{"formula": "reaction MoOCl4* + SiCl3* → MoOCl3* + SiCl4* on Si-terminated hexagonal MoSi2(10-11)", "xc": "harmonic transition-state theory on r²SCAN+rVV10//rev-vdW-DF2", "remark": "the same calculation in rev-vdW-DF2 missed its lab check on barriers; further bonds break past the saddle", "base-10 logarithm of the per-site forward rate constant in s⁻¹ at 200 °C and unit coverages": 2.0, "base-10 logarithm of the per-site forward rate constant in s⁻¹ at 300 °C and unit coverages": 4.0, "base-10 logarithm of the per-site forward rate constant in s⁻¹ at 400 °C and unit coverages": 5.4, "log10 of the reverse rate constant in s⁻¹ at 300 °C, per site at unit coverages": 4.7}
{"formula": "reaction Ir(MeCp)(cod)* + H* → Ir(cod)* + MeCpH* on Ir(111)", "case": "MeCpH: 1-methylcyclopentadiene, cod: 1,5-cyclooctadiene", "xc": "harmonic transition-state theory on optB88-vdW//rev-vdW-DF2", "remark": "the same calculation in rev-vdW-DF2 missed its lab check on barriers; the saddle is only one stage's, and another may be higher; DFT didn't follow the whole path", "base-10 logarithm of the per-site forward rate constant in s⁻¹ at 200 °C and unit coverages": 3.3, "base-10 logarithm of the per-site forward rate constant in s⁻¹ at 300 °C and unit coverages": 4.9, "base-10 logarithm of the per-site forward rate constant in s⁻¹ at 400 °C and unit coverages": 6.0, "log10 of the reverse rate constant in s⁻¹ at 300 °C, per site at unit coverages": -14.4}
{"formula": "splitting of surface-bound SiH₂N(C(CH₃)(NCH₃))(CH₃) into surface-bound SiHN(C(CH₃)(NCH₃))(CH₃) and one hydrogen adatom on the (111) face of nickel", "xc": "harmonic transition-state theory on rev-vdW-DF2", "remark": "this method missed its lab check on barriers", "log10 k_f(200 °C) in s⁻¹": 12.6, "log10 k_f(300 °C) in s⁻¹": 12.6, "log10 k_f(400 °C) in s⁻¹": 12.6, "log10 of the reverse rate constant in s⁻¹ at 300 °C, per site at unit coverages": 10.0}
{"formula": "WCl₂* + H* -> WCl* + HCl* on W (110)", "xc": "harmonic transition-state theory on rev-vdW-DF2", "remark": "this method missed its lab check on barriers; only an estimate, as no saddle converged", "base-10 logarithm of the per-site forward rate constant in s⁻¹ at 200 °C and unit coverages": -13.9, "base-10 logarithm of the per-site forward rate constant in s⁻¹ at 300 °C and unit coverages": -8.6, "base-10 logarithm of the per-site forward rate constant in s⁻¹ at 400 °C and unit coverages": -5.0, "log10 of the reverse rate constant in s⁻¹ at 300 °C, per site at unit coverages": 10.8}
{"formula": "*AlHBr₂ → *AlHBr + *Br on Al₃Ta(110) (Al-terminated)", "xc": "harmonic transition-state theory on rev-vdW-DF2", "remark": "this method missed its lab check on barriers", "log10 k_f(200 °C) in s⁻¹": 5.7, "log10 k_f(300 °C) in s⁻¹": 6.9, "log10 k_f(400 °C) in s⁻¹": 7.7, "log10 of the reverse rate constant in s⁻¹ at 300 °C, per site at unit coverages": 11.2, "log10 of the reactive sticking coefficient at 300 °C": 0.0}
{"formula": "dissociation of adsorbed Al(CH₃CH(CH₂)CH₃)I into Al(CH₃CH(CH₂)CH₃)* and I* on Al-terminated γ-TiAl(110)", "xc": "harmonic transition-state theory on rev-vdW-DF2", "remark": "this method missed its lab check on barriers", "log10 k_f(200 °C) in s⁻¹": 11.9, "log10 k_f(300 °C) in s⁻¹": 12.0, "log10 k_f(400 °C) in s⁻¹": 12.1, "log10 of the reverse rate constant in s⁻¹ at 300 °C, per site at unit coverages": 12.0}
{"formula": "the reaction SiCl2N(CH3)2* → SiClN(CH3)2* + Cl* on Si-terminated C49-TiSi2(021) (axes a < c < b)", "xc": "harmonic transition-state theory on rev-vdW-DF2", "remark": "this method missed its lab check on barriers; the barrier may be too low, as DFT didn't follow the whole path", "log10 k_f(200 °C) in s⁻¹": 11.4, "log10 k_f(300 °C) in s⁻¹": 11.5, "log10 k_f(400 °C) in s⁻¹": 11.6, "log10 of the reverse rate constant in s⁻¹ at 300 °C, per site at unit coverages": 6.0}
{"formula": "surface reaction SiH₂Cl* → SiHCl* + H* on the Si-terminated MnP-type RhSi(011) surface (axes b < a < c)", "xc": "harmonic transition-state theory on r²SCAN+rVV10//rev-vdW-DF2", "remark": "the same calculation in rev-vdW-DF2 missed its lab check on barriers", "log10 k_f(200 °C) in s⁻¹": 9.3, "log10 k_f(300 °C) in s⁻¹": 10.0, "log10 k_f(400 °C) in s⁻¹": 10.6, "log10 of the reverse rate constant in s⁻¹ at 300 °C, per site at unit coverages": 8.8}
{"formula": "reaction AlH(dmap)* → Al(dmap)* + H* on Al/Ni-terminated NiAl(110)", "case": "dmap: 1-dimethylamino-2-propoxide", "xc": "harmonic transition-state theory on rev-vdW-DF2", "remark": "this method missed its lab check on barriers", "log10 k_f(200 °C) in s⁻¹": 11.9, "log10 k_f(300 °C) in s⁻¹": 12.3, "log10 k_f(400 °C) in s⁻¹": 12.5, "log10 of the reverse rate constant in s⁻¹ at 300 °C, per site at unit coverages": 11.3}
{"formula": "the reaction CH2CNH* → CHCNH* + H* on Rh(111)", "xc": "harmonic transition-state theory on rev-vdW-DF2", "remark": "this method missed its lab check on barriers", "log10 k_f(200 °C) in s⁻¹": 7.0, "log10 k_f(300 °C) in s⁻¹": 8.1, "log10 k_f(400 °C) in s⁻¹": 8.9, "log10 of the reverse rate constant in s⁻¹ at 300 °C, per site at unit coverages": 7.9, "log10 of the reactive sticking coefficient at 300 °C": 0.0}
{"formula": "reaction MoCl₄* + Si* → MoCl₃* + SiCl* on Mo(110) precovered with 10.7 Si per nm²", "case": "simulation cell of 1.12 nm² in the surface plane", "xc": "harmonic transition-state theory on optB88-vdW//rev-vdW-DF2", "remark": "the same calculation in rev-vdW-DF2 missed its lab check on clean surfaces' barriers; an adsorbed state may be short-lived; the saddle has no imaginary mode on a rigid slab; the surface itself rearranges; a lower minimum lies just before the saddle; may be too fast, as any rise to the separated fragments isn't counted", "base-10 logarithm of the per-site forward rate constant in s⁻¹ at 200 °C and unit coverages": 9.0, "base-10 logarithm of the per-site forward rate constant in s⁻¹ at 300 °C and unit coverages": 9.4, "base-10 logarithm of the per-site forward rate constant in s⁻¹ at 400 °C and unit coverages": 9.6}
{"formula": "reaction CH* → C* + H* on Al-terminated θ-CuAl2(001)", "xc": "harmonic transition-state theory on rev-vdW-DF2", "remark": "this method missed its lab check on barriers", "log10 k_f(200 °C) in s⁻¹": -8.6, "log10 k_f(300 °C) in s⁻¹": -4.7, "log10 k_f(400 °C) in s⁻¹": -2.0, "log10 of the reverse rate constant in s⁻¹ at 300 °C, per site at unit coverages": 3.8}